Simulation summary

Calculations on ZnIn2SeS3 in P2/m with HSE06 yield a calculated smallest valence-to-conduction band separation at the same k-point of 2.42 eV.
Calculations on Cu2CdSiSe4 in Pmn2_1 with HSE06 yield a calculated smallest valence-to-conduction band separation at the same k-point of 1.57 eV.
With HSE06, we obtain for yttrium oxytelluride in C2/c a calculated smallest valence-to-conduction band separation at the same k-point of 2.75 eV, a calculated band gap including spin-orbit coupling of 2.20 eV, a crystal density of 5.80 g/cc and an energy above the lowest-energy combination of other phases of -105 meV/atom.
Calculations on AsHS2 in Cc with r2SCAN yield a calculated smallest valence-to-conduction band separation at the same k-point of 1.88 eV.